When monoclinic K$_{2}$LaBiSe$_{4}$ (space group P2/m) is calculated with SevenNet-0 (machine-learned potential), the elastic Debye temperature is 180.9 K.

We ran MACE-MPA-0 (machine-learned potential) on monoclinic Hf$_{5}$Se$_{8}$ (space group C2/m) and found that its elastic Debye temperature is 226.0 K.

We ran PET-MAD-S 1.6 (machine-learned potential) on monoclinic Y$_{2}$Al$_{3}$S$_{6}$ (space group C2) and found that its elastic Debye temperature is 344.9 K.

When triclinic AgAlSiTeSe$_{3}$ (space group P1) is calculated with r²SCAN, the elastic Debye temperature is 223.2 K.

When monoclinic Rb$_{5}$H$_{3}$Cl$_{2}$ (space group C2/m) is calculated with PBEsol, the elastic Debye temperature is 181.1 K.

We ran PBEsol on orthorhombic Y$_{3}$Si (space group Pnma) and found that its elastic Debye temperature is 286.8 K.

When rhombohedral SrIrZn$_{2}$ (space group R$\bar{3}$m) is calculated with PBEsol, the elastic Debye temperature is 198.7 K.

When trigonal Pb$_{2}$CdSe$_{2}$Te (space group P$\bar{3}$m1) is calculated with PBEsol, the elastic Debye temperature is 181.1 K.